Calculated properties

Compound & Symmetry & Method & Average volume per atom [Å^3/atom] \\
\hline
HgPb$_{2}$Se$_{4}$Sn & P2/m & DFT (PBEsol) & 26.3 \\
NbO$_{5}$V & P2$_{1}$/m & DFT (PBEsol) & 13.0 \\
Ag3Cu2Al3 & P3m1 & PET-MAD-S 1.6 (machine-learned potential) & 15.3 \\
Hf$_{2}$S$_{2}$Se$_{4}$Sn & Cm & MACE-MPA-0+D3(BJ) (machine-learned potential) & 23.7 \\
Co$_{2}$SnU$_{2}$ & P4/mbm & DFT (PBEsol) & 17.4 \\
Ga6PSb3As2 & C2 & PET-OMat-S (machine-learned potential) & 26.3 \\
Au$_{4}$Bi$_{4}$O$_{4}$SSe$_{3}$ & Imm2 & DFT (PBEsol) & 18.8 \\
Bi$_{3}$SbSe$_{6}$ & P2$_{1}$/m & DFT (PBEsol) & 28.2 \\
Ge$_{2}$Pd$_{2}$PtSiTi$_{3}$ & Amm2 & PET-OMat-S (machine-learned potential) & 15.5 \\
Hf$_{2}$S$_{5}$TaTe & Cm & rVV10 & 23.4 \\
Co$_{5}$MoPt$_{6}$ & Immm & DFT (PBEsol) & 13.2 \\
CaMgAu2 & R-3m & DFT (PBEsol) & 21.2 \\
Cd$_{2}$PbSeTe$_{2}$ & Cm & DFT (PBEsol) & 35.3 \\
MoNiPdPt & P4mm & r2SCAN+rVV10 & 13.8 \\
C$_{4}$Nb$_{2}$Ta$_{2}$Ti & Cm & DFT (PBEsol) & 11.9 \\
AuCa$_{4}$Pd$_{2}$ & R$\bar{3}$m & r2SCAN meta-GGA & 25.3 \\
ordered Sr$_{0.75}$Ca$_{0.25}$O & Pm$\bar{3}$m & SevenNet-0 (machine-learned potential) & 16.8 \\
In$_{2}$Ta$_{5}$Ti & I4/mmm & PET-OMAD-S (machine-learned potential) & 18.2 \\
Ag$_{5}$Sn & Cmmm & WC & 18.0 \\
Ag$_{4}$SSr$_{2}$Te$_{3}$ & Amm2 & PET-MAD-S 1.6+D3(BJ) (machine-learned potential) & 25.8 \\
V4AlC2P & P-6m2 & r2SCAN meta-GGA & 11.5 \\
Ge$_{2}$MoSi$_{4}$Ti$_{2}$ & C222 & r2SCAN+SOC & 14.3 \\
IrRh$_{3}$Ru$_{2}$Zr$_{2}$ & Fmmm & MACE-MPA-0 (machine-learned potential) & 15.7 \\
CuFe$_{2}$Nb$_{6}$Ni & Fmm2 & SevenNet-l3i5 (machine-learned potential) & 15.8 \\
CoNb$_{4}$Ta$_{4}$ & I4/mmm & DFT (PBEsol) & 16.8 \\
Mo$_{2}$Nb$_{3}$Si$_{4}$V & Amm2 & r2SCAN meta-GGA & 14.9 \\
Y3RhIn2Al3 & P-62m & PET-MAD-S 1.6 (machine-learned potential) & 21.8 \\
Nb$_{2}$SSeSi & P3m1 & rev-vdW-DF2 & 19.6 \\
ordered InP$_{0.8}$Sb$_{0.2}$ & Imm2 & HSE06 hybrid DFT & 27.3 \\
Co$_{6}$Ge$_{2}$Si & P$\bar{6}$2m & DFT (PBEsol) & 11.0 \\
ordered PbS$_{0.25}$Te$_{0.75}$ & P$\bar{1}$ & DFT-LDA & 30.0 \\
Ir$_{5}$PtSc$_{6}$ & Cmmm & DFT (PBEsol) & 16.4 \\